Simulation summary

r2SCAN+rVV10 gives a short-circuited NbN(111)/Hf0.5Zr0.5O2(001)/NbN(111) capacitor with a polar Pca2_1 film and N-terminated electrodes (8 cation planes thick, ordered alloy, rock-salt NbN strained to fit the film, abrupt single-domain model, polarization counted from cubic fluorite, at the interface that the polarization points away from) (remark: not checked against measurements; an electrode reconstructed; the film reconstructed here) a film–electrode spacing, measured from the outermost cations to the first electrode plane of 3.71 Å, a first-layer buckling of the electrode of 0.25 Å, a QTAIM charge per unit area on the closer half of the electrode of 2.41 e/nm², a mean QTAIM charge of the outermost O atoms in the film of -1.30 e and a maximum O–cation rumpling at the film's termination (positive for O outward) of 1.35 Å.
DD-r2SCAN + one-dimensional multiphonon theory with HSE06 coupling predicts that a Cd_Si center in α-quartz SiO2 (total magnetization (μB): 1 for q = +1, 0 for q = 0) (remark: it has rearranged away from the named sites; the same atoms are lower as another defect; from an extrapolated curve; other routes probably dominate; such values missed their lab check badly, and real capture can be far faster) has a hole capture cross-section σ_p at room temperature via direct multiphonon emission, defect charge q = 0 before capture of 3.2e-20 cm².